MoTeSe (space group C2/m, #12), freestanding sheet, 1L nanosheet by rev-vdW-DF2 -> hole effective mass (harmonic mean over directions) 0.715 m0
WMoS4 (space group Pmmn), sheet, 2 layers by PBE+D3(BJ) -> hole effective mass (harmonic mean over directions) 0.957 m0
tungstenite (WS2) (space group P6_3/mmc, #194), freestanding sheet, 1L nanosheet by LDA (VWN) -> hole effective mass (harmonic mean over directions) 0.417 m0
ordered CdAs1.5P0.5 (space group C2, #5) by DFT-PBEsol (remark: doubtful) -> hole effective mass (harmonic mean over directions) 0.182 m0
In2GaAlO6 (space group R3, #146) by PBEsol+D3(BJ) (remark: doubtful) -> hole effective mass (harmonic mean over directions) 1.590 m0
Ca2MgCdF8 (space group Pmm2, #25) by DFT-PBE (remark: doubtful) -> hole effective mass (harmonic mean over directions) 3.332 m0, largest normal-mode wavenumber at the simulation cell's Brillouin-zone center 419.9 cm⁻¹
Li3Ga2AlS6 (space group C2/m, #12) by PBE+D3(BJ) (remark: doubtful) -> hole effective mass (harmonic mean over directions) 0.591 m0
ordered W0.5Mo0.5Te2 (space group C2/m, #12) by DFT (LDA) (remark: doubtful) -> hole effective mass (harmonic mean over directions) 1.362 m0
GeHf2O6 (space group C222) by DFT-PBEsol (remark: doubtful) -> hole effective mass (harmonic mean over directions) 2.829 m0
Ti2GeO6 (space group C2, #5) by DFT-PBE (remark: doubtful) -> hole effective mass (harmonic mean over directions) 2.769 m0
δ-GaSe, freestanding sheet, 1L nanosheet by PBE+D4 -> hole effective mass (harmonic mean over directions) 3.060 m0
orthorhombic PbO by revPBE+D3(BJ) -> hole effective mass (harmonic mean over directions) 1.861 m0
InGaAl10As12 (space group Amm2) by RPBE+D3 -> hole effective mass (harmonic mean over directions) 0.243 m0
TlGaSeS (space group Fmmm, #69) by DFT-PBEsol -> hole effective mass (harmonic mean over directions) 0.519 m0, largest normal-mode wavenumber at the simulation cell's Brillouin-zone center 348.5 cm⁻¹
HfPt2S6 (space group P-31m, #162) by DFT-PBEsol -> hole effective mass (harmonic mean over directions) 0.685 m0
ordered Sn0.25Si0.75O2 (space group P2, #3) by PBE+D3 -> hole effective mass (harmonic mean over directions) 1.317 m0